Relaxed structures from a DFT study of gaseous CrO2(OiPr)2; name: diisopropoxodioxochromium

They can include metastable forms and fragments. An ion may have rearranged or come apart. Learned potentials proposed many of the starting structures.

The neutral form of CrO2(OiPr)2 (6 C, 1 Cr, 14 H and 4 O atoms, singlet), relaxed in ωB97X-D3(BJ):
25
pbc="F F F"
Cr -0.649 0.226 -1.638
O -1.767 1.238 -1.989
O -0.164 -0.563 -2.878
C 2.949 1.795 -0.715
C 2.034 0.608 -0.977
C 2.182 -0.503 0.054
O 0.682 1.103 -0.967
H 2.787 2.581 -1.467
H 2.751 2.218 0.282
H 4.003 1.478 -0.759
H 2.227 0.202 -1.986
H 3.215 -0.885 0.054
H 1.951 -0.122 1.061
H 1.504 -1.341 -0.165
C -1.537 0.29 1.61
C -2.211 -0.556 0.538
C -2.79 -1.856 1.077
O -1.253 -0.907 -0.479
H -0.711 -0.271 2.076
H -1.128 1.219 1.184
H -2.263 0.559 2.393
H -3.006 0.034 0.048
H -2 -2.459 1.551
H -3.567 -1.642 1.827
H -3.239 -2.445 0.264

The cation of CrO2(OiPr)2 (6 C, 1 Cr, 14 H and 4 O atoms, charge +1, doublet), relaxed in ωB97X-D3(BJ):
25
pbc="F F F"
Cr 0.319 -0.698 0.005
O 1.665 -0.025 0.309
O 0.524 -2.002 -0.788
C 1.212 0.658 -2.824
C -0.252 0.762 -2.463
C -1.161 -0.29 -3.308
O -0.595 0.463 -1.186
H 1.353 0.956 -3.872
H 1.592 -0.367 -2.696
H 1.799 1.338 -2.186
H -0.731 1.73 -2.716
H -0.984 0.002 -4.352
H -0.789 -1.301 -3.097
H -2.217 -0.178 -3.035
C -0.536 1.125 2.664
C -0.591 -0.389 2.718
C 0.572 -1.045 3.439
O -0.646 -0.933 1.348
H -0.62 1.526 3.685
H 0.421 1.474 2.244
H -1.371 1.533 2.074
H -1.549 -0.733 3.138
H 0.493 -2.141 3.405
H 1.534 -0.733 3.003
H 0.56 -0.732 4.494

The anion of CrO2(OiPr)2 (6 C, 1 Cr, 14 H and 4 O atoms, charge -1, doublet), relaxed in ωB97X-D3(BJ):
25
pbc="F F F"
Cr 1.026 -1.266 -0.682
O 2.388 -1.86 -0.122
O 0.862 -1.165 -2.259
C 0.8 2.777 -0.234
C 1.569 1.467 -0.423
C 2.895 1.472 0.341
O 0.749 0.409 0.003
H 1.392 3.645 -0.572
H 0.552 2.913 0.832
H -0.142 2.747 -0.804
H 1.793 1.354 -1.505
H 3.562 2.276 -0.017
H 2.706 1.623 1.418
H 3.4 0.503 0.218
C -2.41 -2.234 1.394
C -1.571 -1.355 0.464
C -2.361 -0.929 -0.775
O -0.418 -2.072 0.104
H -3.317 -1.706 1.737
H -2.716 -3.155 0.869
H -1.816 -2.526 2.275
H -1.28 -0.437 1.013
H -1.73 -0.304 -1.425
H -2.668 -1.818 -1.352
H -3.264 -0.356 -0.498

The neutral form of CrO(OiPr)2 (6 C, 1 Cr, 14 H and 3 O atoms, triplet), relaxed in ωB97X-D3(BJ):
24
pbc="F F F"
Cr 0.192 -1.207 -0.278
O -1.013 -1.324 -1.252
C -1.316 0.643 1.964
C -1.047 -0.82 2.305
C -2.295 -1.686 2.188
O -0.017 -1.335 1.468
H -2.05 1.081 2.658
H -1.723 0.729 0.941
H -0.387 1.231 2.024
H -0.658 -0.881 3.337
H -2.061 -2.732 2.434
H -2.687 -1.65 1.158
H -3.082 -1.333 2.873
C 1.202 1.762 -1.191
C 2.036 0.561 -1.629
C 1.817 0.203 -3.094
O 1.745 -0.562 -0.805
H 1.474 2.662 -1.764
H 1.36 1.971 -0.121
H 0.129 1.565 -1.358
H 3.105 0.789 -1.467
H 2.428 -0.669 -3.371
H 0.757 -0.044 -3.27
H 2.092 1.044 -3.749

The cation of CrO(OiPr)2 (6 C, 1 Cr, 14 H and 3 O atoms, charge +1, doublet), relaxed in ωB97X-D3(BJ):
24
pbc="F F F"
Cr 0.38 -0.842 -0.007
O -0.574 -1.496 -0.997
C -1.85 0.528 2.732
C -1.26 -0.847 2.472
C -2.221 -1.856 1.881
O -0.112 -0.657 1.573
H -2.648 0.435 3.483
H -2.292 0.944 1.812
H -1.09 1.221 3.119
H -0.78 -1.239 3.384
H -1.723 -2.816 1.674
H -2.678 -1.475 0.954
H -3.03 -2.046 2.602
C 1.682 2.162 -1.87
C 2.133 0.712 -1.833
C 1.705 -0.121 -3.022
O 1.599 0.13 -0.592
H 2.149 2.656 -2.735
H 1.987 2.697 -0.96
H 0.589 2.228 -1.986
H 3.221 0.65 -1.672
H 2.02 -1.17 -2.915
H 0.614 -0.08 -3.167
H 2.18 0.279 -3.93

The anion of CrO(OiPr)2 (6 C, 1 Cr, 14 H and 3 O atoms, charge -1, quartet), relaxed in ωB97X-D3(BJ):
24
pbc="F F F"
Cr 0.342 -1.263 -0.187
O -0.857 -1.572 -1.259
C -1.183 0.629 1.969
C -1.049 -0.856 2.333
C -2.365 -1.599 2.076
O 0.001 -1.467 1.648
H -1.956 1.131 2.577
H -1.459 0.73 0.905
H -0.222 1.145 2.124
H -0.833 -0.911 3.425
H -2.267 -2.652 2.385
H -2.584 -1.583 0.995
H -3.209 -1.145 2.627
C 1.158 1.733 -1.133
C 2.05 0.589 -1.634
C 1.713 0.234 -3.086
O 1.955 -0.539 -0.819
H 1.299 2.653 -1.729
H 1.386 1.958 -0.079
H 0.096 1.436 -1.201
H 3.103 0.953 -1.605
H 2.392 -0.557 -3.445
H 0.683 -0.156 -3.133
H 1.804 1.109 -3.756
